{"compound": "aqueous [Zr(C10H14N2O8)(H2O)2]²⁺", "system": "dodecahedral, singlet, ligand bound by 2 amine N and 4 carboxyl O, protonated at carboxyl O ×2; ligand, in any protonation state: ethylenediaminetetraacetate", "method": "B3LYP-D4/C-PCM with 12 explicit outer waters", "remark": "a species often fell apart among outer waters", "mean zirconium–carboxyl oxygen bond length [Å]": 2.152, "avg. d(Zr–N_amine) [Å]": 2.500, "⟨r(Zr–OH2)⟩ [Å]": 2.235, "number of hydrogen bonds donated to outer-sphere water molecules": 6, "number of H-bonds accepted from outer-shell waters": 2}